Formula & Case & Functional & Remark & Log10 of the uptake rate on hydroxylated Si over that on SiOCH (250 °C) & Log10 of the uptake rate on hydroxylated Si over that on SiOCH (350 °C) \\
\hline
Si(100)-(2×1), with one OH and one H on each dimer, and every OH on the same side of the row versus methylated amorphous SiO2 (a model of SiOCH), with 2.8 Si-CH3 and 1.4 OH per nm² & initial uptake of bis(ethylcyclopentadienyl)ruthenium after the inhibitor (dimethylamino)trimethylsilane (100 Pa; a layer with a one-molecule gap in each cell wherever it stays, which leaves SiOCH with none), P$_{prec}$ = 10 Pa & transition-state theory on rev-vdW-DF2//r2SCAN+rVV10 (no better than guessing on published processes) & this method missed its lab check on sticking probabilities; first steps on ideal surfaces, not a film's selectivity; one patch of a glass that a learned potential made; the slab may have a lower form; this approach missed its lab check on selectivity; uptake on SiOCH may be too high & -15.3 & -13.8 \\